{"compound": "LiYPdSn", "space_group": "F-43m", "method": "r2SCAN+rVV10, averaged at 300 K", "mean hole mass [mₑ]": 0.26}
{"compound": "trigonal Ba2H3IO6", "space_group": "No. 157", "method": "r2SCAN+rVV10", "net magnetic moment [μB per atom]": 0.00}
{"compound": "trigonal InPPbSe", "space_group": "No. 156", "method": "HSE06 hybrid DFT", "computed band gap [eV]": 0.71}
{"compound": "CsHgSbSe3", "space_group": "Cmc21", "method": "r2SCAN+rVV10", "computed band gap [eV]": 1.26, "measured": "CsHgSbSe3 (orthorhombic): band gap 1.65 eV"}
{"compound": "orthorhombic BGeNb", "space_group": "No. 63", "method": "a learned potential, on a structure that the potential relaxed and DFT didn't", "volume by a learned potential, on a structure that it relaxed and DFT didn't [Å³ per atom]": 12.42, "formation energy by a learned potential, on a structure that it relaxed and DFT didn't [eV per atom]": -0.456, "energy above rivals by a learned potential, on a structure that it relaxed and DFT didn't [meV per atom]": 131}
{"compound": "Rb3HfSbS2", "space_group": "Cm", "method": "r2SCAN+rVV10", "volume [Å³ per atom]": 34.3}
{"compound": "Mo2P3", "space_group": "P63/mmc", "method": "r2SCAN meta-GGA", "density [g/cm³]": 6.01, "energy above competing phases [meV/atom]": 178, "cohesive energy [eV/atom]": 4.72, "states at Fermi level [per eV per atom]": 0.20}
{"compound": "hexagonal CuF2Ra2Sb", "space_group": "No. 194", "method": "DFT (PBEsol)", "volume [Å³ per atom]": 25.5}